Computed values

- CsRbCa2H6 (Fm-3m): r2SCAN shear sound speed (polycrystalline) 2.795 km s⁻¹, elastic Debye temperature θ_D 343.4 K
- CsRb3Pd2H4 (No. 38): r2SCAN shear sound speed (polycrystalline) 1.329 km s⁻¹, elastic Debye temperature θ_D 151.9 K
- Cu4Zn2Si2TeSe7 (No. 1): PET-OMAD-S (machine-learned potential) shear sound speed (polycrystalline) 2.278 km s⁻¹, elastic Debye temperature θ_D 273.6 K
- Sb4In2Se3S5Cl2 (P1): PET-OMAD-S (machine-learned potential) shear sound speed (polycrystalline) 2.183 km s⁻¹, elastic Debye temperature θ_D 254.4 K
- WCo2Pt (No. 63): MACE-MPA-0 (machine-learned potential) shear sound speed (polycrystalline) 2.989 km s⁻¹, elastic Debye temperature θ_D 422.1 K
- Rb2CaZn2Se2S2 (No. 8): SevenNet-0 (machine-learned potential) shear sound speed (polycrystalline) 1.791 km s⁻¹, elastic Debye temperature θ_D 196.9 K
- MnNi3TeSe3 (R3m): MACE-MPA-0 (machine-learned potential) shear sound speed (polycrystalline) 1.638 km s⁻¹, elastic Debye temperature θ_D 200.7 K
- Sc3CoZn2 (No. 123): r2SCAN shear sound speed (polycrystalline) 3.267 km s⁻¹, elastic Debye temperature θ_D 414.9 K
- Fe2Co5Ni2Pd3 (No. 12): EAM (force field) shear sound speed (polycrystalline) 2.337 km s⁻¹, elastic Debye temperature θ_D 339.5 K
- Sn2SiGe3Se12 (No. 1): PET-MAD-S 1.6+D3(BJ) (machine-learned potential) shear sound speed (polycrystalline) 1.729 km s⁻¹, elastic Debye temperature θ_D 188.9 K
- Mn5BeTe6 (No. 8): HSE06 (remark: not the ground state) shear sound speed (polycrystalline) 1.811 km s⁻¹, elastic Debye temperature θ_D 192.8 K
- CoNiPtCu4 (C2/c): MACE-MPA-0 (machine-learned potential) shear sound speed (polycrystalline) 2.310 km s⁻¹, elastic Debye temperature θ_D 334.2 K
- MoCrAs3P (No. 8): PET-OMat-S (machine-learned potential) shear sound speed (polycrystalline) 3.435 km s⁻¹, elastic Debye temperature θ_D 453.3 K
- Na3Ag2AuC6 (No. 12): PET-OMat-S (machine-learned potential) shear sound speed (polycrystalline) 2.209 km s⁻¹, elastic Debye temperature θ_D 275.0 K
- ZrTaCoSi2 (No. 119): PBEsol shear sound speed (polycrystalline) 2.546 km s⁻¹, elastic Debye temperature θ_D 342.2 K
- Cd2ZnSeSTe (No. 8): Stillinger-Weber (force field) shear sound speed (polycrystalline) 2.314 km s⁻¹, elastic Debye temperature θ_D 257.1 K
- Ca3Mg6SbP2As3 (No. 157): PET-OMAD-S+D3(BJ) (machine-learned potential) shear sound speed (polycrystalline) 3.388 km s⁻¹, elastic Debye temperature θ_D 397.8 K
- RbCuH2 (Fd-3m): LDA shear sound speed (polycrystalline) 2.534 km s⁻¹, elastic Debye temperature θ_D 351.8 K
- Cs2InBr3Cl2 (No. 8): PBEsol shear sound speed (polycrystalline) 0.935 km s⁻¹, elastic Debye temperature θ_D 92.92 K
- Co2Ni4CuPt3 (C2): PET-OMat-S (machine-learned potential) shear sound speed (polycrystalline) 2.515 km s⁻¹, elastic Debye temperature θ_D 360.7 K
- BaScIrO6 (No. 149): PBEsol shear sound speed (polycrystalline) 2.325 km s⁻¹, elastic Debye temperature θ_D 313.0 K
- Ti2Ag3AuGa2 (No. 99): MACE-MPA-0 (machine-learned potential) shear sound speed (polycrystalline) 1.575 km s⁻¹, elastic Debye temperature θ_D 205.5 K
- CrAl2 (No. 141): PBEsol shear sound speed (polycrystalline) 4.287 km s⁻¹, elastic Debye temperature θ_D 586.0 K
- Sr2Zn2In3Ga3 (No. 5): PET-OMat-S (machine-learned potential) shear sound speed (polycrystalline) 1.486 km s⁻¹, elastic Debye temperature θ_D 171.2 K